{"compound": "Al-terminated RuAl(100) with F at the transition state for inward diffusion", "system": "the most weakly bound atom of an adsorbed layer of 9.8 F atoms/nm² (7 per cell), with the others left on the surface, between its most stable site on the surface and that up to 2.15 Å deep", "method": "rev-vdW-DF2", "remark": "the saddle leads to a state with another adatom moved", "Δz of F from the topmost clean-surface atoms (positive outward) [Å]": 0.07, "d_min(F–Al) [Å]": 1.70, "shortest distance from this fluorine atom to another fluorine atom of the layer [Å]": 2.49, "atoms-in-molecules (AIM) charge of fluorine [e]": -0.84}
{"compound": "F adsorbed on Si-terminated ZrSi2(021)", "system": "axes c < a < b, 1.6 F atoms/nm², most stable site", "method": "rev-vdW-DF2", "Δz of F from the topmost clean-surface atoms (positive outward) [Å]": 0.66, "d_min(F–Si) [Å]": 1.74, "atoms-in-molecules (AIM) charge of fluorine [e]": -0.86}
{"compound": "Al-terminated Al3Ti(110) with F at the transition state for inward diffusion", "system": "the most weakly bound atom of an adsorbed layer of 5.7 F atoms/nm² (4 per cell), with the others left on the surface, between its most stable site on the surface and that up to 2.15 Å deep", "method": "rev-vdW-DF2", "Δz of F from the topmost clean-surface atoms (positive outward) [Å]": -3.79, "d_min(F–Al) [Å]": 1.82, "shortest distance from this fluorine atom to another fluorine atom of the layer [Å]": 6.54, "atoms-in-molecules (AIM) charge of fluorine [e]": -1.07}
{"compound": "subsurface interstitial F under the Ru(10-10) surface", "system": "1.4 F atoms/nm², most stable site up to 2.15 Å deep", "method": "rev-vdW-DF2", "remark": "a host atom moved far off its site", "Δz of F from the topmost clean-surface atoms (positive outward) [Å]": -1.28, "d_min(F–Ru) [Å]": 2.01, "atoms-in-molecules (AIM) charge of fluorine [e]": -0.67}